Al on C's site in 4H-SiC in P63mc (on the 2b site with 4 Si neighbours at a mean 1.88 Å) was studied in DD-RSH-CAM (remark: this method missed its lab check), where its trap level E_t − E_v (+4/+3) equals 0.50 eV and its trap depth E_c − E_t (+4/+3) equals 2.84 eV. Within HISS, an O_{i}-H_{i} pair in IGZO in No. 10 (with its cations ordered, net spin 0 μB at charge +1 and 1 μB at charge 0, in a metastable form at charge +1) (remark: one charge is never the lowest (negative U); this method missed its lab check) is found to have a trap level E_t − E_v (+1/0) of 2.95 eV and a donor ionization energy (+1/0) of 1.10 eV.